Calculated properties

decomposition of adsorbed Al(CH₃)₂ to adsorbed Al(CH₃) and adsorbed CH₃ on the Ru(101̄1) surface / harmonic transition-state theory on rev-vdW-DF2 (remark: this method missed its lab check on barriers) / log10 of the forward rate constant in s⁻¹ (200 °C): 12.4 / log10 of the forward rate constant in s⁻¹ (300 °C): 12.5 / log10 of the forward rate constant in s⁻¹ (400 °C): 12.5 / log10 of the backward rate constant in s⁻¹ (300 °C, per site at unit coverages): 4.5
methylated amorphous SiO₂ with 2.8 Si-CH₃/nm² and 1.4 OH/nm² (model of SiOCH), reaction WF6 → WF5* + F* (opening one of the surface's Si-O bonds), supercell area 1.45 nm², p_gas = 10 Pa / transition-state theory on r2SCAN+rVV10 (remark: this method missed its lab check on sticking probabilities; one patch of a glass that a learned potential made; the product can fall back, so it assumes a further step that takes 1 s; the slab may have a lower form; with estimated vibrations) / log10 of the net rate per site in s⁻¹, ignoring competing reactions (150 °C): -15.2 / log10 of the net rate per site in s⁻¹, ignoring competing reactions (250 °C): -14.9 / log10 of the net rate per site in s⁻¹, ignoring competing reactions (350 °C): -14.7 / log10 of the net rate per site in s⁻¹, ignoring competing reactions (450 °C): -14.5
zinc-blende Ge₀.₅Si₀.₅, substitutional potassium on the silicon site / G0W0@r2SCAN + r2SCAN relaxation energies (remark: not converged with the cell's size; not checked against measurements) / transition level above valence band (+1/0): 0.47 eV / transition level above valence band (0/-1): 0.82 eV
Cl transfer from adsorbed SiBr₂Cl to the Si/Ti-terminated C54-TiSi₂(131) surface (unit cell with a < b < c) to give SiBr₂* and Cl* / rev-vdW-DF2 (remark: this method missed its lab check; a reactant or product has no intact minimum; further bonds break past the saddle) / activation barrier from the adsorbed reactant: 0.14 eV
amorphous Ta₂O₅ with 4.7×10¹⁴ OH/cm², reaction [C4H9S]* + HfCl4 → Cl* + [C4H9S]HfCl3* at a full inhibitor layer of butanethiol (bound by BuSH + OH* → C4H9S* + H2O; 3.1 per nm²), less one molecule per cell,, supercell area 1.27 nm², p_gas = 10 Pa / transition-state theory on rev-vdW-DF2//r2SCAN+rVV10 (remark: not checked against measurements; an unconfirmed saddle; one patch of a glass that a learned potential made; the product can fall back, so it assumes a further step that takes 1 s; the slab has a lower form; with estimated vibrations) / log10 of the net rate per site in s⁻¹, ignoring competing reactions (150 °C): -0.6 / log10 of the net rate per site in s⁻¹, ignoring competing reactions (250 °C): -0.5 / log10 of the net rate per site in s⁻¹, ignoring competing reactions (350 °C): -1.1
monoclinic HfO2 [P21/c], interstitial B, net spin 1 μB at charge +2 and 0 μB at charge +1, in a metastable form at charge +1 / DD-r2SCAN (remark: one charge is never the lowest (negative U); the host also self-traps holes; such values missed their lab check) / vertical emission energy if radiative (hole capture at charge +1): 2.63 eV / vertical photoionization energy (hole release from charge +2): 5.71 eV
free-standing (001) slab of monoclinic (P21/c) Hf₀.₅Zr₀.₅O₂ with 6 cation layers, interleaved Hf and Zr planes, both faces modified with 1 NH-for-O replacement(s) each per 27 Å² cell / r2SCAN+rVV10 (remark: not checked against measurements; sensitive to the arrangement of H; the k-mesh can miss a band edge) / ionisation energy (face with the higher vacuum level): 5.55 eV / ionisation energy (face with the lower vacuum level): 5.42 eV / electron affinity (face with the higher vacuum level): 2.52 eV / electron affinity (face with the lower vacuum level): 2.39 eV / theoretical band gap (counting any surface states): 3.03 eV
amorphous Si₃N₄ with surface densities of 4.3 NH₂ and 4.3 NH per nm², reaction RuO4 → RuO4* (in which the surface's Si-N bond parts) at a full inhibitor layer of methanesulfonic acid (bound by MeSO3H + NH2* → CH3SO3* + NH3; 3.4 per nm²), supercell area of 1.16 nm² / r2SCAN+rVV10 (remark: not checked against measurements; a structure isn't fully relaxed; from a constrained structure, not a true saddle; its edge-sharing tetrahedra may be unusually reactive; its electronic state is in doubt; one patch of a glass that a learned potential made; other bonds change too; the slab has a lower form) / transition-state energy (relative to the separated reactants): 4.90 eV / activation barrier (from the adsorbed state): 5.53 eV / shift of the transition-state energy by the inhibitor (inhibited less uninhibited surface, each at its best site): 4.49 eV
4H-silicon carbide [P6₃mc], interstitial tungsten, 4H polytype, charge +3, spin 1/2, about Cs symmetry, nucleus: W with 6 C at 1.98 to 2.48 Å and 5 Si at 2.25 to 2.50 Å, part of the defect and with the most spin / PBEsol on HSE06 geometries / net spin on the atom (in its Voronoi cell): 0.342 electrons
neutral Ru atom interacting with a neutral Ag atom in vacuum, lowest state found, E(AB) − E(A) − E(B) / scalar-relativistic Hartree-Fock (remark: not checked against measurements) / interaction energy (0.35 Å apart): 8253.5 eV / interaction energy (0.4 Å apart): 5652.8 eV / interaction energy (0.45 Å apart): 4031.1 eV / interaction energy (0.5 Å apart): 2976.3 eV / interaction energy (0.6 Å apart): 1703.6 eV / interaction energy (0.7 Å apart): 987.2 eV
clean surface of InGaZnO₄ in the amorphous phase, Cl atom (bonded to O and Zn of the surface) of reacted Cl2 (split into Cl (on Zn) and Cl (on O and Zn)), at a coverage of 0.86/nm² / HSE06 ΔSCF on r2SCAN+rVV10 geometries (remark: not checked against measurements; one small patch, and a learned potential made the glass; other products may be lower; less sure, as electrons probably drifted into a level that the hole pulls down) / core-level Cl 2p3/2 binding-energy shift (relative to Cl bonded to Cl in gaseous Cl2): -0.46 eV
bixbyite indium oxide, substitutional nitrogen on the oxygen site next to interstitial hydrogen, charge +1, spin 1/2, about C1 symmetry, nucleus: In with 5 O at 2.14 to 2.32 Å and 1 N at 2.15 Å, 2.15 Å from the atom with the most spin / r2SCAN on HSE06 geometries (remark: this charge is never the stable one; the sign means little, as η is near 1) / quadrupole coupling eQVzz/h of ¹¹⁵In: -212 MHz